DFT results

1. trigonal AgTl₂GaF₆ (P3̄m1, No. 164): r2SCAN density 6.343 g/cm^3, mean nearest-neighbour distance 2.145 Å, unit cell dimension a 5.919 Å, unit cell dimension c 6.043 Å, ⟨d_NN⟩ (Ag site, 6-fold coordination) 2.467 Å